YInO3 in P63cm (temperature: 300, mass of: In, mass: 69.7) was studied in Boltzmann equation in r²SCAN, with In's mass set to 69.7, where its average lattice thermal conductivity at room temperature (BTE, r2SCAN) with the atomic mass of one element changed equals 12.58 W/mK, its phonon thermal conductivity κph in the highest-κ direction at room temperature, from the Boltzmann equation with r2SCAN and a modified mass for one element equals 13.76 W/mK, its smallest principal component of the lattice thermal conductivity tensor at room temperature from the Boltzmann transport equation with r²SCAN and a modified mass for one element equals 11.99 W/mK, its κ_lat anisotropy ratio (max/min) at room temperature from the r2SCAN phonon BTE with mass substitution on a single element equals 1.15, its direction-averaged κL at room temperature without isotope scattering (r2SCAN phonon BTE, modified atomic mass for one element) equals 12.68 W/mK and its mean fractional linewidth ⟨Γ/ω⟩ at room temperature from the phonon BTE (r2SCAN, one element assigned a different mass) equals 1.68 %. CdZn2O3 (cadmium zinc oxide) in Cc was studied in r²SCAN+rVV10, where its net spin moment equals 0.00 μB/atom. CuCdAlTe3 (copper cadmium aluminum telluride) in Cm was studied in HSEsol (remark: without LO-TO splitting), where its highest phonon wavenumber at q = 0 (without LO–TO splitting) equals 336 cm-1. Ta4SiC2 in Cmcm was studied in r²SCAN, where its bulk resistivity at room temperature equals 54.9 μΩ·cm. BaMn3O6 (barium manganese oxide) in C2/m was studied in r²SCAN, where its E_form equals -2.30 eV atom⁻¹. YCu2Ge2 (yttrium copper germanide) in I4/mmm was studied in r²SCAN+rVV10, where its volumetric mass density equals 7.27 g cm⁻³, its ΔE vs. competing phases equals -52 meV per atom, its energy of cohesion equals 4.72 eV atom⁻¹ and its DOS(EF) equals 0.22 per eV per atom. Within HSE, Er2(SO4)3 in Pbcn is found to have a volumetric mass density of 3.79 g cm⁻³ and a ΔE vs. competing phases of -280 meV per atom. In the lab, it shows a density of 3.678 g/cm³ (orthorhombic). Th3P4-type Nd3Te4 was studied in r²SCAN, Reuss's bound at 300 K, where its bulk modulus in the Reuss approximation at room temperature from the r2SCAN meta-GGA equals 50.3 GPa.